According to r2SCAN meta-GGA, SrCoMnN2 in Pc, #7 has a largest atom-resolved magnetic moment of 3.33 Bohr magnetons, a J_s of 0.00 T and an energy by which FM order is favored over the best competing order of -264 meV per magnetic atom.
At the r²SCAN+U level, CuNiCoFeO4 in P21/c shows a largest atom-resolved magnetic moment of 3.86 Bohr magnetons, a J_s of 0.00 T and an energy by which FM order is favored over the best competing order of -69 meV per magnetic atom.
According to r2SCAN meta-GGA, Mn3Ni14Be8Si3 in P4/nmm, #129 has a largest atom-resolved magnetic moment of 3.69 Bohr magnetons, a J_s of 0.00 T, a spin polarization ratio at the Fermi energy (absolute value) of 0.00 % and an energy by which FM order is favored over the best competing order of -80 meV per magnetic atom.
According to r2SCAN meta-GGA, Mn2FeGe in I-4m2, #119 has a largest atom-resolved magnetic moment of 3.53 Bohr magnetons, a J_s of 0.35 T, a spin polarization ratio at the Fermi energy (absolute value) of 18 % and an energy by which FM order is favored over the best competing order of -81 meV per magnetic atom.
According to r2SCAN meta-GGA, GdIrO3 in I4/mmm has a largest atom-resolved magnetic moment of 6.84 Bohr magnetons, a J_s of 0.00 T, a spin polarization ratio at the Fermi energy (absolute value) of 0.00 % and an energy by which FM order is favored over the best competing order of -5 meV per magnetic atom.
At the r2SCAN meta-GGA level, MnAlSn in Cmcm, #63 shows a largest atom-resolved magnetic moment of 3.41 Bohr magnetons, a J_s of 0.00 T, a spin polarization ratio at the Fermi energy (absolute value) of 0.00 % and an energy by which FM order is favored over the best competing order of -81 meV per magnetic atom.
At the r2SCAN meta-GGA level, Fe2Rh in I4/mmm shows a largest atom-resolved magnetic moment of 3.14 Bohr magnetons, a J_s of 2.12 T, a spin polarization ratio at the Fermi energy (absolute value) of 55 % and an energy by which FM order is favored over the best competing order of 158 meV per magnetic atom.
At the r2SCAN meta-GGA level, Zr2CoN in Cmcm shows a largest atom-resolved magnetic moment of 1.20 Bohr magnetons, a J_s of 0.00 T, a spin polarization ratio at the Fermi energy (absolute value) of 0.00 % and an energy by which FM order is favored over the best competing order of -16 meV per magnetic atom.